Simulation summary

* hexagonal ThRhAl(10-10) (P-62m), 6.1 Å thick layer: SevenNet-0 (machine-learned potential) surface energy γ 1.12 J/m²
* monoclinic tantalum diarsenide(110) (C2/m), 6.2 Å thick layer: PET-OMAD-S (machine-learned potential) surface energy γ 1.50 J/m²
* tetragonal sodium zinc antimonide(100) (P4/nmm), 4.4 Å thick layer: RPBE (remark: doubtful: it includes the strain energy of another functional's geometry) surface energy γ 0.36 J/m²
* hexagonal BaAgAs(11-20) (P6₃/mmc), 9.1 Å thick layer: PET-OMAD-S (machine-learned potential) surface energy γ 0.72 J/m²